pristine rutile SnO$_{2}$(110), etch step CH3Cl(g) → CH3 (on 1 O) + Cl (on 1 Sn) (CH3Cl breaking its C-Cl bond), 1.29 nm² cell by r²SCAN+rVV10 (remark: not checked against measurements; sensitive to the slab's thickness) → activation barrier relative to the adsorbed reactants 1.11 eV, ΔE$_{TS}$ vs. isolated reactants 0.09 eV, backward activation energy E$_{a}$,b 2.29 eV
GeH$_{2}$(NH$_{2}$)$_{2}$(g) dissociating to GeH$_{2}$(NH$_{2}$)(g) and NH$_{2}$(g) by ωB97M-V//ωB97X-D3(BJ) (remark: not checked against measurements) → 0 K bond dissociation energy 3.57 eV
CH$_{2}$OH adsorbed on a (0001) ruthenium surface already carrying 1.9 ethylcyclopentadienyl ligands per square nanometer, 1.59 nm² cell by rev-vdW-DF2 (remark: this method missed its lab check on clean surfaces) → ΔE$_{form}$ with CH$_{4}$, H$_{2}$O and H$_{2}$ gases as the energy reference 0.92 eV
CH$_{3}$CH(CH$_{3}$)NH$_{2}$ on the Al/Ni-terminated (110) surface of NiAl by optB88-vdW//rev-vdW-DF2 (remark: the same calculation in rev-vdW-DF2 missed its lab check on binding energies) → harmonic ΔG$_{ads}$ at 200 °C, 10 Pa 0.09 eV, harmonic ΔG$_{ads}$ at 300 °C, 10 Pa 0.34 eV, harmonic ΔG$_{ads}$ at 400 °C, 10 Pa 0.59 eV
TiN (100), bare, reaction [C5H9O2]* + MoO2Cl2 → Cl* + [C5H9O2]MoO2Cl* at a full inhibitor layer of pivalic acid (bound by tBuCOOH → C5H9O2* + ½ H2; 3.9 per nm²), 1.78 nm² cell by r²SCAN+rVV10 (remark: not checked against measurements; from a constrained structure, not a true saddle; its electronic state is in doubt; the adsorbed precursor is ionized, so this holds only at about one per cell; the reference layer relaxed to a lower form) → activation energy from the adsorbed state 3.11 eV
wurtzite zinc monoxide, P dopant on a Zn site, charge +3, no free-carrier scattering, averaged over directions by PBEsol (partly with r²SCAN force constants) + T-matrix and Boltzmann transport (remark: the same calculation in r2SCAN missed its lab check on dopants that give free carriers; the defect's scattering is probably a little low) → defect concentration at which κ$_{latt}$(300 K) is 10% below its defect-free value 5.3e+18 per cm³, defect concentration at which κ$_{latt}$(300 K) is 50% below its defect-free value 8.9e+19 per cm³
H-covered Si(001)-(2×1) with unrebonded SB step edges, apart from the reacting sites, reaction SiH3CH3(g) → SiH3* + CH3* (dissociative adsorption) at two neighbouring atoms of a step's edge (bare Si and bare Si), 4.73 nm² cell by transition-state theory on RPBE//r²SCAN+rVV10 (remark: r2SCAN+rVV10 missed its lab check on barriers; a spin crossing wasn't calculated) → common logarithm of the barrier-crossing frequency per free site, in s⁻¹, from the gas at 1 Torr and 400 °C -11.7, common logarithm of the barrier-crossing frequency per free site, in s⁻¹, from the gas at 1 Torr and 600 °C -8.6, common logarithm of the barrier-crossing frequency per free site, in s⁻¹, from the gas at 1 Torr and 800 °C -6.6, common logarithm of the barrier-crossing frequency per free site, in s⁻¹, from the gas at 1 Torr and 1000 °C -5.2
m-Ni$_{4}$B$_{3}$, r2SCAN structure, axes b < a < c by LAK + Boltzmann transport with a constant mean free path (remark: the same calculation in r2SCAN missed its lab check; a component's sign depends on the scattering that is assumed) → orientationally averaged weak-field ordinary Hall coefficient at 295 K 1.08 ×10⁻¹⁰ m³/C
gaseous La(OMe), name: methoxolanthanum by PBE0-D3(BJ)//ωB97X-D3(BJ) (remark: not checked against measurements) → adiabatic ionization energy 5.24 eV, VEA 0.46 eV, electron affinity (adiabatic) 0.49 eV, vertical detachment energy of the anion 0.59 eV
hydroxylated α-quartz SiO$_{2}$(0001) (9.7 geminal silanols/nm²), etch step (*O)2SiF2 + HBr(g) → (*O)SiBrF2 + *OH (HBr breaking the Si-O back bond), 1.44 nm² cell by r²SCAN+rVV10 (remark: not checked against measurements) → reactant adsorption energy (negative if bound) -0.53 eV, energy of the product state with respect to the non-interacting reactants 0.66 eV, energy of reaction from isolated reactants to product at the most favorable site sampled 0.27 eV
Cl atom elimination from IrClBr$_{3}$ upon gas-phase electron capture to leave the IrBr$_{3}$⁻ anion by PBE0-D3(BJ)//ωB97X-D3(BJ) (remark: not checked against measurements; a ground state's spin is unsure) → minimum energy thermochemically required for the reaction at 0 K -0.93 eV
gaseous RhCp(C2H4)2, name: (cyclopentadienyl)bis(ethylene)rhodium by PBE0-D3(BJ)//ωB97X-D3(BJ) (remark: not checked against measurements) → vertical ionization energy 7.30 eV, adiabatic ionization energy 6.83 eV